Calculated properties

monoclinic Sr2InHfO6 (P2_1/c) | r²SCAN | magnetic moment per atom 0.1 μ_B/atom